Computed values

A defect pair of aluminum substituting for hafnium and niobium substituting for hafnium in monoclinic hafnium dioxide (P2_1/c) (charge -1, spin 1/2, about C1 symmetry, nucleus: O with 1 Nb at 2.03 Å and 2 Hf at 2.08 to 2.10 Å, 2.03 Å from the atom with the most spin) was studied in PBEsol on HSE06 geometries, where its a_iso(¹⁷O) equals 3.31 MHz, its ¹⁷O anisotropic hfi parameter (A∥ − a)/2 equals -4.30 MHz, its ¹⁷O NQCC equals 2.29 MHz and its atomic spin population (Voronoi partitioning) equals 0.040 electrons.